Simulation summary

Q: What does DLPNO-CCSD(T)/CBS//B3LYP-D4 plus ωB97M-V/SMD solvation give for the aqueous cleavage of the Si-F bond of Si(OH)3-F by acid hydrolysis with H3O⁺ (3 further explicit waters, etchant at 1 mol/L, associative path) (remark: this method missed its lab check; the change with temperature is unreliable; probably too high, as the hydronium must stay beside the bond)?
A: The log10 k (Eyring, per bond, k in s⁻¹, 80 °C, 1 M etchant) is -4.9 and the log10 k (Eyring, per bond, k in s⁻¹, 160 °C, 1 M etchant) is -3.4.

Q: What does RPBE//rev-vdW-DF2 give for the reaction RhCl(PF3)2* + Al* → Rh(PF3)2* + AlCl* on the Rh(211) surface (remark: a bond is so stretched that an adsorbate may be little more than its pieces; the barrier may be far too high, as the path may not begin at the reactant's lowest pose; only an estimate, as no saddle converged)?
A: The E<sub>a</sub> relative to separately adsorbed reactants is 0.42 eV.

Q: What does HSE06-D3(BJ)//r²SCAN+rVV10 give for the reaction H2O(g) → OH* + H* (dissociative adsorption; OH goes to the Ga atom and H to the N atom) at two bonded surface atoms (bare Ga and bare N) on GaN(11-20) clean surface (slab model with a 1.14 nm² lateral cell) (remark: r2SCAN+rVV10 missed its lab check on barriers)?
A: The barrier height referenced to the adsorbed state is 1.11 eV, the E<sub>TS</sub> − E(separated reactants) is -0.40 eV and the energy barrier of the reverse step is 1.25 eV.

Task: estimate the HISS result for the Ga–vacancy complex (Ga<sub>Si</sub>–V<sub>Si</sub>) in zinc-blende SiGe in F-43m (ordered compound, not a random alloy, M<sub>tot</sub>(q = -1) = 0 μB, M<sub>tot</sub>(q = -2) = 1 μB) (remark: the same atoms are lower as another defect; the spin is unsure; a lower electronic state was found; the pair isn't bound at some charges; such values missed their lab check).
Answer: relaxation energy in charge state -1, from the equilibrium geometry of charge state -2 0.13 eV, Huang–Rhys factor in charge state -1, starting from the geometry of charge state -2 9.9, effective phonon energy at charge -1, -1/-2 configuration coordinate 13 meV, relaxation energy in charge state -2, from the equilibrium geometry of charge state -1 0.14 eV, Huang–Rhys factor in charge state -2, starting from the geometry of charge state -1 10 and effective phonon energy at charge -2, -1/-2 configuration coordinate 14 meV

Q: What does DFT-r2SCAN give for an In atom (neighbours O at 2.09, 2.15, 2.18, 2.25 and 2.57 Å; nearest metal In at 3.20 Å; 2.31 Å from the defect) at an O vacancy (charge +1; the missing O was bonded to 4 In; nearest metals In at 2.2 Å, In at 2.3 Å, In at 2.4 Å and In at 2.7 Å) in amorphous 10:1:1 indium-gallium-zinc oxide (remark: not checked against measurements; a learned potential made the glass; it may ionize in a larger cell; this method's Ga and In couplings were 30 to 70% too small in two measured radicals; the isotropic part lacks core polarization; this form is never the stable one in HSE06)?
A: The ¹¹⁵In isotropic hyperfine coupling constant is 549 MHz, the A<sub>min</sub>(¹¹⁵In) (hyperfine principal value of smallest magnitude) is 538 MHz, the middle eigenvalue of the In-115 hyperfine matrix (ordered by magnitude) is 540 MHz and the largest-magnitude eigenvalue of the In-115 hyperfine matrix is 569 MHz.

Task: estimate the DFT-r2SCAN result for a self-supporting film (orientation (110), thickness 1.13 nm) of MoSi<sub>2</sub> in I4/mmm (5 atomic layers thick, top surface covered by an ordered hydrogen overlayer at 5.6 atoms nm⁻²) (remark: this method missed its lab check on elements' work functions).
Answer: electron work function W, mean of the top and bottom sides 4.71 eV

Q: What does r²SCAN+rVV10 give for Mg adatom at a close-packed Mo(110) step (remark: the slab's magnetism may be an artefact)?
A: The energy change for attachment to the step from the lower terrace, relative to the terrace site is -0.647 eV.

Q: What does r²SCAN + spin-orbit coupling + Boltzmann transport with a constant relaxation time give for ScPd in Pm-3m (r2SCAN structure) (remark: the same calculation in r2SCAN missed its lab check on Hall coefficients for a constant mean free path)?
A: The initial slope dρ_H/dB of the ordinary Hall resistivity at 295 K (negative if electron-like) is -0.374 ×10⁻¹⁰ m³/C.

Task: estimate the ωB97M(2) with measured sublimation enthalpies and rev-vdW-DF2's formation energy of the solid result for the reaction Co(acac)2(g) + Al(CH3)3(g) → CoAl(s) + 9/5 CH2CCHCCH(g) + 4 CO(g) + 79/10 H2(g) (acac: acetylacetonate) (remark: the same calculation in ωB97M-V missed its lab check).
Answer: reaction enthalpy ΔH at T = 298 K 11.34 eV

Task: estimate the B2GP-PLYP-D3(BJ)//ωB97X-D3(BJ) result for the reaction RhCl(OH)(g) → Rh(OH)(g) + Cl(g) (remark: not checked against measurements).
Answer: BDE at 0 K 3.46 eV

Task: estimate the harmonic transition-state theory on RPBE//rev-vdW-DF2 result for the reaction Ru(Me-amd)(CO)* → Ru(CO)* + Me-amd* on Ru/Si-terminated CsCl-type RuSi(110) (Me-amd: N,N'-dimethylacetamidinate).
Answer: 200 °C forward rate constant, log10(k/s⁻¹) 4.6, 300 °C forward rate constant, log10(k/s⁻¹) 6.0, 400 °C forward rate constant, log10(k/s⁻¹) 7.0 and log10 of the reverse rate constant in s⁻¹ at 300 °C, per site at unit coverages 9.1

Task: estimate the r²SCAN-D4/SMD//B3LYP-D4 result for hydrolysis of the Si–Ge bond in the SiGe cluster model SiH(GeH<sub>3</sub>)<sub>2</sub>-GeH<sub>3</sub> by H2O in aqueous solution (microsolvated by 3 additional waters, in pure water, associative channel) (remark: this method missed its lab check; ωB97M-V's barriers for Ge and SiGe are far above those from measured etch rates).
Answer: maximum Gibbs energy rise from the reactants or any minimum to a later transition state at 25 °C 115.6 kJ/mol and log10(k<sub>Eyring</sub>/s⁻¹) per bond at 25 °C in pure water -7.5